HSE06 on r2SCAN geometries gives the (110) APB in GaAs (gallium monoarsenide) (#216) (laterally displaced from the ideal structure) (remark: not checked against measurements) a planar fault energy of 498 mJ/m².

LAK on r2SCAN geometries predicts that an H atom (of a hydroxyl; nearest O at 0.980 and 1.80 Å; its O has Ga at 1.89 Å (which has 3 O), In at 2.16 Å (7 O)) at an O vacancy holding two H (charge +2; as one H on metal and a hydroxyl; the missing O was bonded to 1 In and 2 Ga; nearest metals Ga at 1.6 Å, In at 2.1 Å, Ga at 2.7 Å, Ga at 3.0 Å and In at 3.2 Å) in a-InGaO (In:Ga = 1:1) (remark: such values missed their lab check, which had only other elements; a learned potential made the glass) has a ²H QCC (C_Q) of 0.248 MHz and an asymmetry parameter of the nuclear quadrupole interaction of 0.07.

transition-state theory on r2SCAN+rVV10 predicts that the reaction Hf(NMe2)4 → Hf(NMe2)3* + NMe2* (Hf(NMe2)4 = tetrakis(dimethylamido)hafnium) at a full inhibitor layer of hexanethiol (bound by HexSH → C6H13S* + ½ H2; 6.1 per nm²) on clean Cu(111) surface (1.48 nm² slab cell, gas phase at 10 Pa) (remark: not checked against measurements; a surface atom is drawn up, over an unknown barrier; from a constrained structure, not a true saddle; its electronic state is in doubt; the final products' energy is unknown; with estimated vibrations) has a log10 of the net rate per site in s⁻¹ at 150 °C, ignoring competing reactions of -49.2, a log10 of the net rate per site in s⁻¹ at 250 °C, ignoring competing reactions of -40.8 and a log10 of the net rate per site in s⁻¹ at 350 °C, ignoring competing reactions of -35.1.

r2SCAN+rVV10 predicts that the reaction AcOH → OAc* + H* (by O-H scission; AcOH = acetic acid) on a-Al2O3 (7.2 OH/nm²) (lateral cell area: 1.11 nm²) (remark: this method missed its lab check on barriers; includes a surface proton's move; one patch of a glass that a learned potential made; the slab has a lower form) has an activation energy from the adsorbed state of 0.33 eV.

rev-vdW-DF2 predicts that CH3C adsorbed on Ru(10-15) (simulation cell of 1.35 nm² in the surface plane) has a work function at an adsorbate density of 0.7 nm⁻² of 4.70 eV, a mean Bader partial charge summed over each adsorbate, at 0.7 adsorbates per square nanometer of -0.53 e, a work function at an adsorbate density of 3.0 nm⁻² of 4.22 eV, a mean Bader partial charge summed over each adsorbate, at 3.0 adsorbates per square nanometer of -0.53 e, a work function at an adsorbate density of 4.4 nm⁻² of 3.98 eV and a mean Bader partial charge summed over each adsorbate, at 4.4 adsorbates per square nanometer of -0.50 e.

transition-state theory on r2SCAN+rVV10 predicts that the reaction MoO2Cl2 → MoOCl2* + O* at a full inhibitor layer of pyridine (bound by pyridine → C5H4N* + H*; 3.8 per nm²) on clean (001) surface of C54-type TiSi2 (1.57 nm² slab cell, gas phase at 10 Pa) (remark: not checked against measurements; a lower path may exist; from a constrained structure, not a true saddle; the adsorbed precursor is ionized, so this holds only at about one per cell; the rate leaves out the wait in a deeper state, so may be far too fast; the slab has a lower form; the top may be a constrained point on the way into the layer; with estimated vibrations) has an Arrhenius Ea of the reaction from the adsorbed state at 400 °C of 0.27 eV, a log10 A (s⁻¹), reaction from the adsorbed state, 400 °C of 12.2, a log10 of the first-order rate constant for reaction of the adsorbed species, in s⁻¹, at 400 °C of 10.2 and a log10 of the forward rate per site in s⁻¹ at 400 °C, ignoring the reverse reaction of 4.2.

DD-PBE0 gives Cl interstitial in amorphous Ga-Zn-O (Ga:Zn = 1:5) (at a site where it rests at charge -1 as a chloride ion, with Cl bonded to Zn at 2.38 Å, Zn at 2.42 Å, Zn at 2.57 Å, Zn at 2.74 Å, Fermi level at the conduction band minimum, against ½Cl2) (remark: a learned potential made the glass; not checked against measurements; one site in one model; includes a lasting rearrangement of the glass) a formation energy of the defect in the -1 charge state of -2.03 eV.

PBEsol on r2SCAN+rVV10 geometries predicts that Si in place of Al at the 180° domain wall on (21-30) in wurtzite AlN (an IDB* with a kink every 2½ cells, whose step moves those kinks, at -2% biaxial strain across the polar axis, charge +1, one defect per 81 Å² of wall) (remark: not checked against measurements; uncorrected for its images' field, which can attract the wall) has an activation energy for the domain wall to step through the defect (easier direction) of 1.697 eV, an activation energy of the single wall step that crosses the defect, taken in the harder direction of 1.698 eV, a ΔE_barrier for the DW to pass the defect, overall, easier direction of 1.698 eV and an Ea for domain-wall motion past the defect (overall, hard direction) of 1.735 eV.

rev-vdW-DF2 gives Al/Rh-terminated RhAl(110) with adsorbed CH3NCH2 a ΔZPE of adsorption of 0.05 eV, a net Bader charge of the adsorbate of -0.76 e, a work function shift on adsorption at 1 adsorbate per 1.01 nm² of -0.46 eV and a harmonic ν_max of the adsorbate of 2975 cm^-1.

r2SCAN meta-GGA predicts that an O atom (bonded to 1 Ga and 3 Zn; 3.00 Å from the defect) at an O vacancy holding one H (charge -1; as H on metal; the missing O was bonded to 2 Ga and 1 Zn; nearest metals Ga at 1.8 Å, Zn at 1.9 Å, Ga at 2.7 Å, Ga at 3.1 Å and Ga at 3.4 Å) in amorphous oxide with a metal composition of In:Ga:Zn = 1:1:4 (remark: such values missed their lab check; a learned potential made the glass; it may ionize in a larger cell; metals trap two of the electrons, and in HSE06 such forms are almost never as stable as charge +1) has a C_Q(¹⁷O) of -2.46 MHz and an asymmetry parameter of the nuclear quadrupole interaction of 0.66.

ωB97X-D3(BJ) gives the transition state of the gas-phase ligand exchange Ni(CH2CHCH2)Cp + Zn(C2H5)2 → Ni(C2H5)Cp + Zn(CH2CHCH2)(C2H5) (on the singlet surface) a r(Zn–C) for the bond being formed of 2.15 Å and a BO_Mayer(Zn–C) of the forming bond of 0.77.

r2SCAN + Boltzmann transport with a constant mean free path gives YCuSi (#194) (r2SCAN-relaxed structure) (remark: this method missed its lab check; the mean Hall coefficient's sign depends on the scattering that is assumed) an ordinary Hall effect (OHE) coefficient in a weak a-axis magnetic field at 295 K (negative for electrons) of -6.64 ×10⁻¹⁰ m³/C, a low-field ordinary Hall coeff. (295 K, B ∥ c, n-type negative) of -5.61 ×10⁻¹⁰ m³/C and a 295 K ordinary Hall coeff. (low field, avg. over directions, − for electrons, + for holes) of -6.30 ×10⁻¹⁰ m³/C.